HSE06+D3 predicts that HfW2O8 (hafnium tungstate) (space group P-3m1) (biaxial ε∥ = -1.6%, (0001) plane) has a minimum optical phonon frequency ω_min at the Γ point (imaginary modes negative) of 30.16 cm^-1. PET-OMAD-S+D3(BJ) (machine-learned potential) gives Cd6SeS3Te2 (space group C2) (+2.4% shear strain between [100] and [010]) a minimum optical phonon frequency ω_min at the Γ point (imaginary modes negative) of 30.08 cm^-1.